## trigonal La2SSeH2 (space group P-3m1)
DFT (PBEsol) results
⟨ε∞⟩: 8.117
orientationally averaged refractive index in the long-wavelength limit: 2.849
Δn (ne − no): -0.049